DFT results

* In2Ga2PSb3 (P3m1, #156): DFT (PBEsol) bulk modulus K 51 GPa
* Zr2NbIn (P4/mmm, #123): PET-OMAD-S (machine-learned potential) bulk modulus K 102 GPa
* Al4Si4Te3Se (Pm): r2SCAN+rVV10 bulk modulus K 34 GPa
* RuNiSi (Pnma, #62): DFT (PBEsol) bulk modulus K 261 GPa
* Mo2Cr3C2 (C2/m, #12): r2SCAN meta-GGA bulk modulus K 319 GPa
* RuFeIr4 (Pmmm, #47): DFT (PBEsol) bulk modulus K 333 GPa
* Zr4NiGa (I422, #97): DFT (PBEsol) bulk modulus K 121 GPa
* V4GeSiN2 (P-6m2, #187): DFT (PBEsol) bulk modulus K 216 GPa
* PoBiBr (P3m1, #156): PET-MAD-S 1.6+D3(BJ) (machine-learned potential) bulk modulus K 24 GPa
* PbCdOCl2 (P2_1/c, #14): SevenNet-0 (machine-learned potential) bulk modulus K 22 GPa
* Ta2W3Mo4 (P-3m1, #164): EAM (force field) bulk modulus K 259 GPa
* MgLa2FeSeS5 (P1, #1): MACE-MPA-0 (machine-learned potential) bulk modulus K 59 GPa
* La5PbSiO12 (C2): MACE-MPA-0 (machine-learned potential) bulk modulus K 124 GPa
* In2AlNAs2 (P3m1, #156): DFT (PBEsol) bulk modulus K 74 GPa
* Ca4Bi2AsPO12 (Cm, #8): DFT (PBEsol) bulk modulus K 70 GPa
* Hf2TaSe6 (C2/m, #12): rVV10 bulk modulus K 37 GPa